- unsupported 6-cation-layer (001) slab cleaved from ferroelectric o-Hf0.5Zr0.5O2 (Pca21), polar axis c, Hf and Zr in alternate planes, in-plane lattice relaxed, with areas as cut, with 1 × (OH⁻ added on the positive face and H⁺ added on the negative face) per 26 Å² cell: r2SCAN+rVV10 (remark: not checked against measurements) average bond length of 2-fold coordinated O at the negative polar surface 2.00 Å, mean Bader charge qB of oxygen with 2 cation neighbours at the negatively polarised face -1.24 e, average bond length of 3-fold coordinated O at the negative polar surface 2.16 Å, mean Bader charge qB of oxygen with 3 cation neighbours at the negatively polarised face -1.35 e, mean metal–OH distance for OH bonded to 2 metal atoms at the negative polar face 2.19 Å, average QTAIM charge of OH with 2 cation neighbors at the surface with negative polarization charge -0.68 e
- the reaction cyclo[CH2CH2CH2CH2CH2CH2]* → cyclo[CH2CH2CH2CH2CH2CH]* + H* on Co(0001): harmonic transition-state theory on RPBE//rev-vdW-DF2 (remark: the reactant is unbound in this method, so this means little) log10 of the rate constant of the forward reaction in s⁻¹ at 200 °C 1.0, log10 of the rate constant of the forward reaction in s⁻¹ at 300 °C 3.0, log10 of the rate constant of the forward reaction in s⁻¹ at 400 °C 4.4
- AlP (aluminum phosphide) (No. 216), (111) coherent twin boundary, rotation twin, repeat distance 35 Å along the normal: HSE06 on r2SCAN geometries (remark: not checked against measurements; a shift away from the gap comes only from the repetition) calculated decrease in band gap -0.043 eV, ΔEv relative to the perfect crystal 0.012 eV, conduction-band-edge shift with respect to the defect-free crystal, ΔE_CBM 0.055 eV
- bond cleavage in isolated PtCl(CO)⁻ giving PtCl⁻ + CO: ωB97M-V//ωB97X-D3(BJ) (remark: not checked against measurements; unsure, as CCSD(T) disagrees) energy of dissociation at 0 K 3.73 eV
- wurtzite BeO (P63mc), interstitial Co: r2SCAN with HSE06 band edges (remark: a lower state may be missing; less sure for a partly filled d or f shell; a charge may not be stable; the host's gap may be too narrow) double acceptor level (2-/-) above Ev 8.81 eV, double acceptor level (2-/-) below Ec 0.75 eV
- bare Mo(110), reaction MoO2Br2 → MoO2Br* + Br* at a full inhibitor layer of bis(dimethylamino)dimethylsilane (bound by SiMe2(NMe2)2 → SiC6H17N2* + ½ H2; 2.0 per nm²), less one molecule per cell,, 1.54 nm² cell: r2SCAN+rVV10 (remark: an unconfirmed saddle) min of the two reacting Mo-Br distances at the TS 2.75 Å, longer active Mo-Br distance in the transition state 2.83 Å, reacting Mo-Mo distance at the TS 2.45 Å
- H-covered Si(110) with one adatom bound to each topmost Si, etch step (*Si)(*SiH)2SiF + HF(g) → (*SiH)2SiF2 + *SiH (HF breaking the Si-Si back bond), cell area 1.25 nm²: r2SCAN+rVV10 new Si-F bond length in the product 1.60 Å, new Si-H bond length in the product 1.49 Å
- aqueous [Cr(C3H4N2)(OH)(H2O)4]²⁺ ion, octahedral, quartet, ligand bound by 1 ring N, protonated at ring N; ligand, in any protonation state: imidazole: ωB97M-V/SMD//B3LYP-D4 with no outer waters IAO partial charge of Cr 1.53 e, intrinsic atomic orbital charge on the imidazole ligand 0.29 e, mean IAO partial charge on the H₂O ligands 0.18 e, net charge of the coordinated OH group in the intrinsic atomic orbital basis -0.55 e, IAO charge on the most positive H 0.447 e, atomic spin population of chromium 2.92
- gas-phase dissociation AlMe3(py)⁻ → AlMe3⁻ + pyridine, py: pyridine: ωB97M-V//ωB97X-D3(BJ) (remark: not checked against measurements) energy of dissociation at 0 K 2.05 eV
- aqueous-phase reaction in which HO2⁻ oxidizes the Ge-Ge bond of the germanium model cluster Ge(GeH3)F2-GeH3, 3 extra explicit H2O, [etchant] = 1 M, multistep oxidation pathway: LC-ωPBE-D3(BJ)/SMD//B3LYP-D4 (remark: this method missed its lab check; the change with temperature is unreliable; ωB97M-V's barriers for Ge and SiGe are far above those from measured etch rates) log10 of the pseudo-first-order Eyring rate constant per bond in s⁻¹ at 80 °C and 1 mol/L etchant -3.4
- diamond-cubic germanium (No. 227), interstitial N atom (N_{i}): HSE06 + a hydrogenic model with r2SCAN's band mass (remark: an unsure finite-size correction; a lower state may be missing; spin-orbit coupling matters here, and is left out; this method missed its lab check) acceptor level (-/0) above Ev 0.01 eV, acceptor level (-/0) below Ec 0.75 eV
- amorphous In-Ga-Zn oxide (In:Ga:Zn = 2:1:1), In atom (bonded to 6 O; 3.32 Å from the defect) at interstitial H (charge -1; as a hydroxyl; nearest metals Ga at 2.5 Å, Ga at 2.6 Å, In at 2.8 Å, Ga at 3.1 Å and Ga at 3.1 Å): LAK on r2SCAN geometries (remark: such values missed their lab check, which had only other elements; a learned potential made the glass; it may ionize in a larger cell; metals trap two of the electrons, and in HSE06 such forms are almost never as stable as charge +1; includes a lasting rearrangement of the glass; the sign means little, as η is near 1) ¹¹⁵In C_Q 65 MHz
- reaction C2* → 2 C* on Si-terminated HfSi(210) (axes b < c < a): rev-vdW-DF2 (remark: not checked against measurements; the surface itself rearranges) reaction energy at infinite separation of the adsorbed species 1.25 eV
- tetragonal (P42/nmc) ZrO2 with Ce on 12.5% of the cation sites, with the dopants filling adjacent cation planes in turn, normal to the polar phase's b axis, stress-free, Zr28Ce4O64 cell: r2SCAN+rVV10 mass density 6.240 g/cm^3, effective infrared-active mode frequency 213 1/cm
- the gas-phase reaction Sc(iPr-amd)3 + H2O → Sc(OH)(iPr-amd)2 + HiPr-amd, iPr-amd: N,N'-diisopropylacetamidinato: r2SCAN-D4//PBE0-D3(BJ) (remark: not checked against measurements) ΔH_rxn at 298 K 19.8 kJ mol⁻¹
- F-terminated β-Ga2O3(010) (11.6 F/nm²), reaction Ga* + F* + HBr(g) → GaBr* + HF(g) at a top Ga atom (originally bonded to 3 F and 2 O), 1.37 nm² supercell: ωB97M-V//r2SCAN+rVV10 (remark: not checked against measurements; the surface is metastable, as it has a lower form) reaction energy ΔE for taking up the ligand -0.58 eV
- single Cu atom adsorbed on a pseudomorphic Pd bilayer on Ru(0001): PBEsol (remark: not checked against measurements; the added element's arrangement is assumed) adatom migration barrier for hopping in the most favorable direction 0.112 eV
- gas-phase ion-pair formation e⁻ + c-Si5H10 → H9Si5⁺ (SMILES [SiH]1[SiH2][SiH2][SiH2][SiH2]1) + H⁻ + e⁻, parent molecule: cyclopentasilane: B2GP-PLYP-D3(BJ)//ωB97X-D3(BJ) (remark: not checked against measurements) thermochemical threshold at 0 K 9.75 eV
- gaseous TiCp⁻, triplet, anion of: (cyclopentadienyl)titanium: PBE0-D3(BJ)//ωB97X-D3(BJ) (remark: the singlet is spin-contaminated, so the true gap is probably about twice this; a ground state's spin is unsure) S–T gap E_singlet − E_triplet (without ZPVE) 0.33 eV
- SnS-type SnSe monolayer, at +2% biaxial strain, uniform polarization reversal at fixed lattice, s is the path length over all atoms: r2SCAN+rVV10 (remark: not checked against measurements) off-centre displacement of the metal atoms along the armchair axis at s = 0.14 Å 0.37 Å, off-centre displacement of the metal atoms along the armchair axis at s = 0.31 Å 0.26 Å, off-centre displacement of the metal atoms along the armchair axis at s = 0.51 Å 0.10 Å, off-centre displacement of the metal atoms along the armchair axis at s = 0.63 Å 0.05 Å, off-centre displacement of the metal atoms along the armchair axis at s = 0.8 Å 0.00 Å
- pseudomorphic Os/Zr(0001): PBEsol (remark: the same calculation in r2SCAN+rVV10 missed its lab check on wetting) incremental formation energy per atom of layer 1 vs. unstrained bulk metal (negative values indicate wetting) 0.95 eV, energy cost per atom of growing monolayer 2 from strain-free bulk metal 1.91 eV, energy cost per atom of growing monolayer 3 from strain-free bulk metal 1.05 eV, energy per unit area to cover the bare substrate with one monolayer taken from the bulk metal 1.74 J m-2, binding energy per atom of the first monolayer relative to free atoms (positive = bound) 8.51 eV, E_buried − E_overlayer per film atom, for the first monolayer under the top substrate layer -0.70 eV
- alpha-alumina, C incorporated on the O sublattice next to Zr incorporated on the Al sublattice (C_{O}–Zr_{Al}), charge -1, C1 symmetry, local vibrational mode: the highest of 2: r2SCAN (remark: its lab check passed, but had no case like this) Δω_harm (¹²C→¹³C at defect C) -34.1 1/cm
- TiSi (titanium monosilicide) (No. 62), free-standing (100) nanofilm (thickness 1.3 nm), atomic layers: 16, termination: Ti on Si (both faces), unrelaxed first interlayer spacing: 0.86 Å, temperature: 300 K, current direction: [010]: r2SCAN (remark: not checked against measurements; very sensitive to the Fermi level) width-normalized ballistic conductance at ΔEF = -0.2 eV 5.77 G₀/nm, width-normalized ballistic conductance at ΔEF = -0.1 eV 4.52 G₀/nm, width-normalized ballistic conductance at ΔEF = +0.1 eV 3.57 G₀/nm, width-normalized ballistic conductance at ΔEF = +0.2 eV 5.39 G₀/nm
- As2Se3 (arsenic triselenide) (No. 12), Sn incorporated on the Se sublattice (Sn_{Se}), Wyckoff position 4i, 3-fold coordinated by As, average bond length 2.64 Å: HSE06 (remark: this method missed its lab check) transition level (2-/0) above Ev 0.71 eV, transition level (2-/0) below Ec 0.32 eV